First-principles data

non-crystalline In–Ga–Zn oxide with [In]:[Ga]:[Zn] = 1:3:6, O atom (bonded to 1 Ga and 2 Zn; 3.00 Å from the defect) at an O vacancy (charge 0; the missing O was bonded to 2 Ga and 2 Zn; nearest metals Ga at 1.4 Å, Ga at 1.6 Å, Zn at 2.1 Å, Zn at 2.5 Å and Zn at 3.3 Å)
functional: DFT-r2SCAN
remark: such values missed their lab check; a learned potential made the glass
C_Q (e²qQ/h) of ¹⁷O: 4.49 MHz
EFG asymmetry parameter η: 0.80

methylated a-SiO2 (SiOCH model) with 2.8 Si-CH3 and 1.4 OH per nm², reaction O-H* + WCl5 → O-WCl4* + HCl, slab cell with a surface area of 1.45 nm²
functional: r2SCAN+rVV10
remark: one patch of a glass that a learned potential made; the slab may have a lower form
H–Cl separation at the saddle point for the bond that forms: 1.48 Å
W–O separation at the saddle point for the bond that forms: 1.99 Å
O–H separation at the saddle point for the bond that breaks: 1.30 Å
W–Cl separation at the saddle point for the bond that breaks: 2.64 Å
TS imaginary frequency (lower bound): 747 cm-1
ZPE contribution to the energy of the transition state measured from the separated reactants: -0.11 eV

amorphous HfO2 on amorphous InGaZnO4, Zn atom (bonded to 5 O at 2.00 to 2.28 Å; 3.8 Å into the amorphous InGaZnO4 from the interface) in a stack
functional: r2SCAN ΔSCF on HSE06 geometries
remark: atoms' shifts narrowly missed their lab check; one small model of the interface
core-level shift (CLS) of Zn 2p from its mean binding energy at interior sites of the amorphous InGaZnO4: 0.16 eV

orthorhombic AlHf (Cmcm), Hf on Al's site paired with one Al vacancy
functional: RPBE + transition-state theory with r2SCAN vibrations
remark: the same calculation in r2SCAN missed its lab check on diffusion in compounds; a lower path may exist
log₁₀ of the defect's own diffusivity parallel to b (cm²/s, not multiplied by defect concentration) at 300 °C: -20.4

solid Fe(C5Me5)2, molecular crystal, space group Cmce, 2 formula units per primitive cell
functional: rev-vdW-DF2
remark: this method missed its lab check on differences between like compounds
zero-point contribution to ΔH_sub: -2.8 kJ mol⁻¹

Si, Mn interstitial complexed with substitutional B (Mn_i–B_Si), charge 0, spin 2, about Cs symmetry, nucleus: B with 4 Si at 2.08 to 2.15 Å and 1 Mn at 2.25 Å, part of the defect, 2.25 Å from the atom with the most spin
functional: r2SCAN on HSE06 geometries
¹¹B nuclear quadrupole coupling eQV_zz/h: -0.55 MHz
net unpaired spin inside the atomic Voronoi polyhedron: 0.064 electrons

amorphous indium-zinc oxide (5:1 In:Zn), O atom (bonded to 3 In and 1 Zn; 3.50 Å from the defect) at interstitial H (charge -1; as H on metal; nearest metals In at 1.8 Å, In at 2.6 Å, In at 2.7 Å, In at 3.0 Å and In at 3.1 Å)
functional: DFT-r2SCAN
remark: not checked against measurements; a learned potential made the glass; usually not the lowest form at this charge; without the cell's charged background, about 0.2 eV higher per unit of positive charge; with the core hole its sign may differ
initial-state ΔBE(O 1s) vs. the O mean in the defect-free film: -0.11 eV
ΔEB(O 1s, initial state) with respect to the same site in the defect-free cell: -0.01 eV

gas-phase dissociative electron attachment e⁻ + MgCp(SH) → MgCp⁻ + SH
functional: ωB97M-V//ωB97X-D3(BJ)
remark: not checked against measurements
thermochemical threshold Eth(0 K): 2.69 eV